When C on B's site next to a vacancy of N in h-BN (P63/mmc) (at the measured lattice, charge -1, spin 1/2, about C1 symmetry, nucleus: B with 2 N at 1.44 to 1.54 Å and 1 C at 1.71 Å, 1.71 Å from the atom with the most spin) is calculated with PBEsol on HSE06 geometries (remark: this charge is never the stable one), the isotropic ¹¹B hyperfine coupling constant is -17.9 MHz, the ¹¹B anisotropic hyperfine constant b (A∥ = a + 2b) is 2.13 MHz, the ¹¹B nuclear quadrupole coupling eQV_zz/h is 3.10 MHz and the N↑ − N↓ in the atom's Voronoi cell is 0.045 electrons.